With r2SCAN, we obtain for cubic La3ThN4 (lanthanum thorium nitride) (Pm-3m) a lowest optical vibration at Γ of -102 cm⁻¹ and a highest vibration at Γ, without the longitudinal shift of 332 cm⁻¹. With r2SCAN, we obtain for a (012) slab of orthorhombic Mg2Au intermetallic (Pnma) a surface energy of 1.00 J/m². With r²SCAN+rVV10, we obtain for NiAs-type platinum monobismuthide a formation energy of -0.27 eV per atom. With VASP (PBE) and PyCCE, we obtain for NV⁻ in diamond with cap Si+Si and back Si at (+0.5, +0.5, 0)% strain, 2.4% ¹³C and 4.7% ²⁹Si a contact coupling a of ¹³C at C1 of 89.4 MHz, a nuclear memories per centre of 0.739, a Ramsey time T2* of 1.17 µs and a Hahn-echo time T2 of 0.423 ms. With our DFT code (LDA, charged gate), we obtain for a Si3Ge1 slab terminated by bromine on one face and hydrogen on the other, strained by −2.6% and carrying 1.2×10¹³ excess electrons per cm² a Stark shift of the gap of -115 meV and a capacitance-equivalent thickness of 1.43 nm. Calculations on TiNbNiSi2 (Cm) with r2SCAN yield a magnetic moment of 0.00 μB per atom. Calculations on a (001) slab of orthorhombic BaSrGe2 (barium strontium germanide) (Pmmn) with PBE yield a surface energy of 0.23 J/m². Calculations on CuAlP2S6 (P-3) with HSE06+D3 yield a magnetic moment of 0.00 μB per atom. Calculations on full-Heusler Ni2ZrSn (compare: mixture) with LDA against the same mixture yield an energy in LDA above the mixture of its competing phases of 57 meV per atom. Calculations on ThPd (Pnma) with r²SCAN+rVV10 yield a density of 11.67 g/cm³, an energy above competing phases of -30 meV/atom, a cohesive energy of 6.15 eV/atom and a states at Fermi level of 0.82 per eV per atom. Calculations on orthorhombic CaNiSi (calcium nickel silicide) (Pnma) with r2SCAN yield a formation energy of -0.52 eV per atom. With VASP (RPBE), we obtain for the Rh3Ag overlayer on Rh(111) a d-band centre of -1.60 eV, a lowest exchange energy with the second layer of 0.83 eV, an overpotential of oxygen reduction of 1.18 V, an overpotential of hydrogen evolution of 0.26 V and a dissolution potential of 0.53 V. Calculations on tetragonal HfZrSe (hafnium zirconium selenide) (P4/nmm) with r²SCAN+rVV10 (remark: the magnetic order is undecided) yield a magnetic moment of 0.00 μB per atom. Calculations on CaICl (P4/nmm) with r2SCAN yield a calculated least direct gap of 4.21 eV. With our DFT code (PBEsol), we obtain for SiO2: α-quartz with 1 Ge and 3 O added, and 1 Si removed, structure f4802e an energy from the start of -0.25 eV. Calculations on the (10-10) surface of δ-MoN (P63mc) with r²SCAN+rVV10 yield a surface energy of 2.68 J/m².